Calculated properties

We ran r²SCAN+rVV10 shifted to the HSE06 gap on AgIn3P2Te2 (space group P-4m2, No. 115) and found that its theoretical offset of the absorption onset above the band gap is 0.05 eV, its direct absorption edge (α = 10 μm⁻¹) is 2.41 eV, its 589 nm absorption coefficient due to k-conserving transitions is 9.0 per μm and its η_max of an ideal 0.5 μm thick solar cell (direct transitions only) is 22.3 %.